Calculated properties

Calculations on an In atom (bonded to 5 O; to 6 O without the defect; 2.50 Å from the defect) at an O vacancy holding one H (charge +1; as H on metal; the missing O was bonded to 2 In and 1 Ga; nearest metals Ga at 1.9 Å, In at 2.1 Å, In at 2.5 Å, Ga at 3.5 Å and In at 3.5 Å) in amorphous InGaZnO₄ cooled from the melt at 270 K/ps with LAK on r2SCAN geometries (remark: such values missed their lab check, which had only other elements; a learned potential made the glass) yield an indium-115 quadrupolar coupling C_Q of 279 MHz.